| Crystal | Symmetry | System | Method | Strain normal to the (0001) plane [%] |
|---|---|---|---|---|
| trigonal ordered Cd0.5Zn0.5S0.75Se0.25 | P3m1, trigonal | ε_biax = -3% in the (0001) plane | PBEsol | 2.312 |